Computed values

(10-10)-oriented LaCl₃ surface, ligand transfer Cl* + H(Me2amd) → Me2amd* + HCl (Me2amd = N,N'-dimethylacetamidinate), which hands Me2amd to a top La atom (originally bonded to 8 Cl), periodic surface cell, 1.96 nm² in area by transition-state theory on RPBE//r²SCAN+rVV10 (remark: r2SCAN+rVV10 missed its lab check on barriers; a lower path may exist) => log10 of the pseudo-first-order rate constant in s⁻¹ per free site, from the gas at 1 Torr and 250 °C -12.7, log10 of the pseudo-first-order rate constant in s⁻¹ per free site, from the gas at 1 Torr and 350 °C -10.7, log10 of the kinetic constant in s⁻¹ for the adsorbed molecule passing over the barrier at 150 °C -4.7, log10 of the kinetic constant in s⁻¹ for the adsorbed molecule passing over the barrier at 250 °C -1.3, log10 of the kinetic constant in s⁻¹ for the adsorbed molecule passing over the barrier at 350 °C 1.0
OH-terminated SiO₂(101) (α-cristobalite, single silanols, 4.9 OH nm⁻²), etch step (*O)SiF2(CH3) + HF(g) → *OH + SiF3(CH3)(g) (HF breaking the last Si-O back bond), simulation box with 1.63 nm² in-plane area by transition-state theory on HSE06-D3(BJ)//r²SCAN+rVV10 with a CCSD(T) cluster correction (remark: r2SCAN+rVV10 missed its lab check on barriers) => common logarithm of the rate in s⁻¹ per empty site for crossing the barrier from the gas at 1 Torr and 25 °C -12.2, common logarithm of the rate in s⁻¹ per empty site for crossing the barrier from the gas at 1 Torr and 250 °C -6.1, common logarithm of the rate in s⁻¹ per empty site for crossing the barrier from the gas at 1 Torr and 600 °C -2.8, log base 10 of the per-second reaction rate constant of the adsorbed species at 25 °C -10.6, log base 10 of the per-second reaction rate constant of the adsorbed species at 250 °C -1.0, log base 10 of the per-second reaction rate constant of the adsorbed species at 600 °C 4.2
clean (001) surface of GaAs in the c(4×4)β structure, reaction Bi(CH3)3(g) → Bi(CH3)2* + CH3* (dissociative adsorption) at the two atoms of one dimer (bare As and bare As), for the centre dimer of a block in a cell of 1.28 nm² by transition-state theory on RPBE//r²SCAN+rVV10 (remark: r2SCAN+rVV10 missed its lab check on barriers) => lg(r/s⁻¹) per free surface site, gas → TS, 1 Torr, 400 °C -15.5, lg(r/s⁻¹) per free surface site, gas → TS, 1 Torr, 550 °C -12.2, lg(r/s⁻¹) per free surface site, gas → TS, 1 Torr, 700 °C -10.0
hydroxyl-covered α-Al₂O₃(0001) surface bearing 15.3 bridging OH groups nm⁻², reaction O-AlBr2* + H2O → O-AlBr(OH)* + HBr (co-reactant's ligand exchange; following O-H* + AlBr3 → O-AlBr2* + HBr; the grafted Al is bonded to one O and two OH of the surface), slab model with a 1.37 nm² lateral cell by transition-state theory on HSE06-D3(BJ)//r²SCAN+rVV10 (remark: r2SCAN+rVV10 missed its lab check on barriers; a lower path may exist; the products lie above the transition state; the saddle may be that of another motion) => lg(r/s⁻¹) per free surface site, gas → TS, 1 Torr, 100 °C 4.4, lg(r/s⁻¹) per free surface site, gas → TS, 1 Torr, 200 °C 4.0, lg(r/s⁻¹) per free surface site, gas → TS, 1 Torr, 300 °C 3.9, lg(r/s⁻¹) per free surface site, gas → TS, 1 Torr, 400 °C 3.8, log10[k(100 °C)/s⁻¹], starting from the adsorbed state 5.8, log10[k(200 °C)/s⁻¹], starting from the adsorbed state 7.5
OH-passivated Si(111) with one OH per outermost Si atom, etch step (*Si)3Si(OH) + HF(g) → (*Si)2SiF(OH) + *SiH (HF breaking the Si-Si back bond), simulation box with 1.15 nm² in-plane area by transition-state theory on rev-vdW-DF2//r²SCAN+rVV10 (remark: r2SCAN+rVV10 missed its lab check on barriers) => common logarithm of the rate in s⁻¹ per empty site for crossing the barrier from the gas at 1 Torr and 250 °C -5.5, common logarithm of the rate in s⁻¹ per empty site for crossing the barrier from the gas at 1 Torr and 600 °C -2.2, log base 10 of the per-second reaction rate constant of the adsorbed species at 25 °C -13.5, log base 10 of the per-second reaction rate constant of the adsorbed species at 250 °C -2.2, log base 10 of the per-second reaction rate constant of the adsorbed species at 600 °C 3.9
chlorine-passivated germanium (001) surface with 2×1 periodicity, reaction SiH2Cl2(g) + Cl* → H* + SiHCl3(g) (exchange with a surface group; the two bonds swap partners) at a surface Ge atom, slab model with a 2.56 nm² lateral cell by transition-state theory on ωB97M-V//r²SCAN+rVV10 with a CCSD(T) cluster correction (remark: not checked against measurements) => lg(r/s⁻¹) per free surface site, gas → TS, 1 Torr, 300 °C -9.9, lg(r/s⁻¹) per free surface site, gas → TS, 1 Torr, 400 °C -8.2, lg(r/s⁻¹) per free surface site, gas → TS, 1 Torr, 500 °C -7.0, log10[k(300 °C)/s⁻¹], starting from the adsorbed state -0.8, log10[k(400 °C)/s⁻¹], starting from the adsorbed state 1.1, log10[k(500 °C)/s⁻¹], starting from the adsorbed state 2.5
β-Si₃N₄(0001) with surface group densities of 6.0 nm⁻² for NH₂ and 6.0 nm⁻² for NH, etch step (*N)2(*NH)Si(CH3) + HF(g) → (*N)2(*NH)SiF + CH4(g) (HF replacing CH3), simulation box with 1.50 nm² in-plane area by transition-state theory on HSE06-D3(BJ)//r²SCAN+rVV10 with a ωB97M-V cluster correction (remark: r2SCAN+rVV10 missed its lab check on barriers; a higher saddle may lie on the way) => common logarithm of the rate in s⁻¹ per empty site for crossing the barrier from the gas at 1 Torr and 250 °C -11.8, common logarithm of the rate in s⁻¹ per empty site for crossing the barrier from the gas at 1 Torr and 600 °C -5.7, log base 10 of the per-second reaction rate constant of the adsorbed species at 25 °C -24.9, log base 10 of the per-second reaction rate constant of the adsorbed species at 250 °C -8.5, log base 10 of the per-second reaction rate constant of the adsorbed species at 600 °C 0.3
4H-SiC(0001):H (1 H per top Si), etch step (*C)3Si• + NF3(g) → (*C)3SiF + NF2(g) (the dangling bond taking F from NF3), simulation box with 0.98 nm² in-plane area by transition-state theory on RPBE//r²SCAN+rVV10 (remark: r2SCAN+rVV10 missed its lab check on barriers; on the hexagonally stacked one of this polytype's two terraces; semilocal DFT tends to lower or remove radicals' barriers) => common logarithm of the rate in s⁻¹ per empty site for crossing the barrier from the gas at 1 Torr and 25 °C -0.1, common logarithm of the rate in s⁻¹ per empty site for crossing the barrier from the gas at 1 Torr and 250 °C 1.2, common logarithm of the rate in s⁻¹ per empty site for crossing the barrier from the gas at 1 Torr and 600 °C 2.1
amorphous Si2N2O with 1.7 NH2, 3.4 OH and 3.4 NH per nm², reaction NH2* + N2H4 → NHNH2* + NH3 (surface group's replacement), simulation box cross-sectional area: 1.18 nm2 by transition-state theory on rev-vdW-DF2//r²SCAN+rVV10 (remark: not checked against measurements; its edge-sharing tetrahedra may be unusually reactive; one patch of a glass that a learned potential made) => log_10 r for barrier crossing from the gas phase (r in s⁻¹ per unoccupied site, p = 1 Torr, T = 100 °C) -5.7, log_10 r for barrier crossing from the gas phase (r in s⁻¹ per unoccupied site, p = 1 Torr, T = 200 °C) -4.4, log_10 r for barrier crossing from the gas phase (r in s⁻¹ per unoccupied site, p = 1 Torr, T = 300 °C) -3.6, log_10 r for barrier crossing from the gas phase (r in s⁻¹ per unoccupied site, p = 1 Torr, T = 400 °C) -3.0, base-10 log of the elementary-step rate constant, in s⁻¹, from the adsorbed initial state at 100 °C -4.9, base-10 log of the elementary-step rate constant, in s⁻¹, from the adsorbed initial state at 200 °C -1.3
Si0.5Ge0.5(100)-(2×1), with one H on each dimer atom, etch step H2O2(g) → H2O (near the surface, with no covalent bond to it) + O (on a further Ge and its neighbour Ge), with the surface's Ge-Ge and Ge-Ge parted (the first reaction of H2O2 near the Ge-Ge back bond of (*Ge)(*Si)(*SiH)GeH), near the site: one Ge that starts bonded to Si at 2.38, Ge at 2.44, Ge at 2.44 and Ge at 2.46 Å, 1.22 nm² cell by transition-state theory on rev-vdW-DF2//r²SCAN+rVV10 (remark: r2SCAN+rVV10 missed its lab check on barriers; another bond may react more easily; one random arrangement of the alloy) => common logarithm of the rate in s⁻¹ per empty site for crossing the barrier from the gas at 1 Torr and 25 °C -1.1, common logarithm of the rate in s⁻¹ per empty site for crossing the barrier from the gas at 1 Torr and 250 °C 0.7, common logarithm of the rate in s⁻¹ per empty site for crossing the barrier from the gas at 1 Torr and 600 °C 1.9, log base 10 of the per-second reaction rate constant of the adsorbed species at 25 °C 4.1, log base 10 of the per-second reaction rate constant of the adsorbed species at 250 °C 7.5, log base 10 of the per-second reaction rate constant of the adsorbed species at 600 °C 9.3
OH-terminated β-Ga₂O₃(010) with 5.8 terminal OH/nm² plus 5.8 bridging OH/nm², reaction O-Sn(OMe)3* + H2O → O-Sn(OH)(OMe)2* + MeOH (co-reactant's ligand exchange; following O-H* + Sn(OMe)4 → O-Sn(OMe)3* + MeOH; the grafted Sn is bonded to two O and one OH of the surface), slab model with a 1.37 nm² lateral cell by transition-state theory on r²SCAN+rVV10 (remark: this method missed its lab check on barriers) => lg(r/s⁻¹) per free surface site, gas → TS, 1 Torr, 100 °C -3.0, lg(r/s⁻¹) per free surface site, gas → TS, 1 Torr, 200 °C -2.0, lg(r/s⁻¹) per free surface site, gas → TS, 1 Torr, 300 °C -1.4, lg(r/s⁻¹) per free surface site, gas → TS, 1 Torr, 400 °C -1.0, log10[k(100 °C)/s⁻¹], starting from the adsorbed state -1.0, log10[k(200 °C)/s⁻¹], starting from the adsorbed state 1.7
hydroxylated wurtzite ZnO(0001) surface with a bridging OH density of 5.6 nm⁻², reaction O-Sn(NMe2)3* + H2O → O-Sn(NMe2)2(OH)* + HNMe2 (co-reactant's ligand exchange; following O-H* + Sn(NMe2)4 → O-Sn(NMe2)3* + HNMe2; the grafted Sn is bonded to one O and one OH of the surface), slab model with a 1.08 nm² lateral cell by transition-state theory on RPBE//r²SCAN+rVV10 (remark: r2SCAN+rVV10 missed its lab check on barriers; a higher saddle may lie on the way; the barrier may be largely the molecule's release from another site; the polar slab has an unscreened field) => lg(r/s⁻¹) per free surface site, gas → TS, 1 Torr, 200 °C -2.0, lg(r/s⁻¹) per free surface site, gas → TS, 1 Torr, 300 °C -1.3, lg(r/s⁻¹) per free surface site, gas → TS, 1 Torr, 400 °C -0.7, log10[k(100 °C)/s⁻¹], starting from the adsorbed state 1.2, log10[k(200 °C)/s⁻¹], starting from the adsorbed state 3.9, log10[k(300 °C)/s⁻¹], starting from the adsorbed state 5.6